First-principles data

A neutral native nitrogen interstitial (N_i) in RbC2N3 (space group Pbcm, No. 57) (24-atom cell, from the pure elements) was studied in PBEsol, where its defect formation enthalpy ΔHf equals 2.40 eV.
Within SevenNet-0 (machine-learned potential), a neutral hydrogen interstitial (H_i) in wurtzite magnesium telluride (36-atom cell, Te-rich) is found to have a defect formation enthalpy ΔHf of 0.77 eV.
A neutral Sb vacancy (site 3 of 4) in Ga4AlPSb4 (space group Cm) (30-atom cell, from the pure elements) was studied in PBE (remark: doubtful), where its defect formation enthalpy ΔHf equals 2.46 eV.
Within PBE, a neutral aluminum vacancy (VAl) (site 1 of 2) in ordered Ga0.5Al0.5As (space group P3m1, No. 156) (under +2.4% of biaxial strain in the (0001) plane, 32-atom cell, from the pure elements) is found to have a defect formation enthalpy ΔHf of 3.62 eV.
Neutral antisite phosphorus on the aluminum sublattice (PAl) in ordered AlSb0.75P0.25 (space group P-42m, No. 111) (under -1% of biaxial strain in the (001) plane, 32-atom cell, from the pure elements) was studied in PBEsol, where its defect formation enthalpy ΔHf equals 1.72 eV.
Within r2SCAN, a neutral gallium vacancy (VGa) (site 4 of 7) in Ga7As3Sb4 (space group P1, No. 1) (28-atom cell, from the pure elements) (remark: doubtful) is found to have a defect formation enthalpy ΔHf of 2.60 eV.
Within PET-OMat-S (machine-learned potential), a neutral ruthenium vacancy (VRu) in RuPdSi4 (space group R-3m, No. 166) (24-atom cell, from the pure elements) is found to have a defect formation enthalpy ΔHf of 1.75 eV.
A neutral native oxygen interstitial (O_i) in MgZnAl4O8 (space group F-43m, No. 216) (28-atom cell, from the pure elements) was studied in SevenNet-l3i5 (machine-learned potential), where its defect formation enthalpy ΔHf equals 2.77 eV.
Within PBEsol, a neutral native germanium interstitial (Ge_i) in ordered Sn0.25Ge0.75 (space group P3m1, No. 156) (36-atom cell, Sn-rich) (remark: doubtful: the cell, or its vacuum, may be too small for this result) is found to have a defect formation enthalpy ΔHf of 0.99 eV.
A neutral native gallium interstitial (Ga_i) in Ga2BiSe4 (space group P4/nnc, No. 126) (28-atom cell, from the pure elements) was studied in PBEsol, where its defect formation enthalpy ΔHf equals 0.83 eV.
A neutral N vacancy (next to 6 Al) in Al3InN4 (space group Pm-3m) (32-atom cell, from the pure elements) was studied in SevenNet-l3i5 (machine-learned potential), where its defect formation enthalpy ΔHf equals 5.00 eV.
Within optB88-vdW, a neutral Ge-on-Sn antisite in SnSi2Ge3 (space group P3m1) (24-atom cell, from the pure elements) (remark: doubtful: it includes the strain energy of another functional's geometry) is found to have a defect formation enthalpy ΔHf of -0.47 eV.
A neutral arsenic vacancy (VAs) in CuAu-ordered GaP0.5As0.5 (space group P-4m2, No. 115) (32-atom cell, from the pure elements) was studied in LDA (remark: doubtful: it includes the strain energy of another functional's geometry), where its defect formation enthalpy ΔHf equals 3.44 eV.
A neutral lithium vacancy (VLi) in lithium hydroxide (space group P4/nmm, No. 129) (48-atom cell, from the pure elements) was studied in r2SCAN+D4, where its defect formation enthalpy ΔHf equals 5.48 eV.
Within PBEsol, a neutral gallium vacancy (VGa) (next to 3 N and 1 P) in Ga2NP (space group R3m, No. 160) (28-atom cell, from the pure elements) is found to have a defect formation enthalpy ΔHf of 2.94 eV.
Neutral antisite antimony on the palladium sublattice (SbPd) in palladium diantimonide (space group Pa-3, No. 205) (24-atom cell, Pd-rich) was studied in PET-OMat-S (machine-learned potential), where its defect formation enthalpy ΔHf equals 1.98 eV.
Within MACE-MPA-0 (machine-learned potential), neutral antisite nickel on the platinum sublattice (NiPt) (next to 4 Mn, 4 Ni and 4 Pt) in Mn2Pt3Ni3 (space group P4mm, No. 99) (32-atom cell, from the pure elements) is found to have a defect formation enthalpy ΔHf of 0.55 eV.
Neutral antisite sulfur on the selenium sublattice (SSe) in NbSSe (space group P-6m2, No. 187) (24-atom cell, from the pure elements) was studied in LDA (remark: doubtful: it includes the strain energy of another functional's geometry), where its defect formation enthalpy ΔHf equals -0.54 eV.
Within r2SCAN+D3(BJ)-ATM, a neutral oxygen interstitial (O_i) in W2Ta3 (space group Fmmm, No. 69) (35-atom cell, Ta-rich) (remark: doubtful: it includes the strain energy of another functional's geometry) is found to have a defect formation enthalpy ΔHf of -3.66 eV.
A neutral tellurium vacancy (VTe) in ordered ZnTe0.25Se0.75 (space group P-43m, No. 215) (32-atom cell, from the pure elements) was studied in PBE, where its defect formation enthalpy ΔHf equals 2.88 eV.
Within PBE, a neutral phosphorus vacancy (VP) (site 1 of 3) in In6NP5 (space group P2, No. 3) (24-atom cell, from the pure elements) is found to have a defect formation enthalpy ΔHf of 2.10 eV.
Within PBE, a neutral arsenic vacancy (VAs) (site 2 of 2) in ordered InP0.25As0.75 (space group I-42m, No. 121) (32-atom cell, from the pure elements) is found to have a defect formation enthalpy ΔHf of 2.31 eV.
A neutral Nb-on-W antisite in NbWS4 (space group P-6m2) (24-atom cell, from the pure elements) was studied in PET-OMAD-S (machine-learned potential) (remark: doubtful: it includes the strain energy of another functional's geometry), where its defect formation enthalpy ΔHf equals -1.00 eV.
A neutral Ga vacancy (site 2 of 2) in AlGaP2 (space group P3m1) (32-atom cell, from the pure elements) was studied in MACE-MPA-0 (machine-learned potential), where its defect formation enthalpy ΔHf equals 3.12 eV.